Formula  Space group  Theory  Result
ScPtPdZn  I-4m2  r2SCAN meta-GGA  lowest zone-centre optic mode frequency (negative when imaginary) 100.8 cm⁻¹
KScMnCl₆  P312  DFT-LDA  magnetic moment per atom 0.56 μB per atom